Computed values

## a-Zr₂₉.₇Ti₃.₇O₆₆.₇
r2SCAN+rVV10 results
remark: a learned potential made the glass; this method failed its lab check; its conductivities tend to be low
Allen-Feldman thermal conductivity (100 K): 0.501 W/(m K)
Allen-Feldman thermal conductivity (150 K): 0.725 W/(m K)
Allen-Feldman thermal conductivity (200 K): 0.885 W/(m K)
Allen-Feldman thermal conductivity (250 K): 0.997 W/(m K)
Allen-Feldman thermal conductivity (400 K): 1.17 W/(m K)
Allen-Feldman thermal conductivity (500 K): 1.22 W/(m K)